First-principles data

Formula  Space group  System  Functional  Remark  Result
ordered Zr0.5Ti0.5O2  P-421m, #113  -  TASK  -  directional harmonic mean hole mass ⟨1/mh*⟩⁻¹ 2.277 mₑ
BeNa2GeSb2  P3m1, #156  -  AK13  -  directional harmonic mean hole mass ⟨1/mh*⟩⁻¹ 0.980 mₑ; median ħω of optical transitions 4.002 eV
AgCuAl2S4  I-42m  at 15 GPa  SOGGA  -  directional harmonic mean hole mass ⟨1/mh*⟩⁻¹ 0.522 mₑ
Bi3GaS3Te3  Pm  on the lattice of Bi3SbS3Te3  r²SCAN+rVV10  -  directional harmonic mean hole mass ⟨1/mh*⟩⁻¹ 0.500 mₑ
Hf2ZrSn2Se10  P-3m1  -  EV93  -  directional harmonic mean hole mass ⟨1/mh*⟩⁻¹ 0.310 mₑ
VNbO5  P4/nmm  +1.5% uniaxial strain along [100]  r²SCAN+D3(BJ)  -  directional harmonic mean hole mass ⟨1/mh*⟩⁻¹ 2.229 mₑ; energy difference ΔE with respect to the unstrained lattice 1.248 meV per atom; uniaxial stress (+ tensile, − compressive) 1.977 GPa
AlKFr2Cl6  Fm-3m, #225  -  GGA-PBEsol  doubtful  directional harmonic mean hole mass ⟨1/mh*⟩⁻¹ 2.358 mₑ
AlSc2BN4  Pm, #6  with the lattice vectors of Ga2AlBN4  GGA-PBEsol  -  directional harmonic mean hole mass ⟨1/mh*⟩⁻¹ 0.932 mₑ